DFT results

| Formula | Symmetry | Functional | Result |
|---|---|---|---|
| Ti6LiZn2Sn3 | C2/m | r²SCAN | density of states within about 0.4 eV of the Fermi energy 0.800 states/eV per atom; VRH shear modulus G 60.47 GPa; Hill-averaged Young's modulus 152.7 GPa; maximum zone-centre vibrational frequency of the computational cell 436.4 cm-1; formation energy referenced to the P4/mmm phases of Ti2ZnSn and Ti2LiSn -6.376 meV/atom; ν (Hill average) 0.262 |
| RbInS2 | R-3m | r²SCAN | crystallographic density D_x 4.318 g/cc; mean NN distance 2.829 Å; a 3.929 Å; cell parameter along the c axis 22.82 Å; average Rb-site bond length (6 nearest neighbors) 3.293 Å |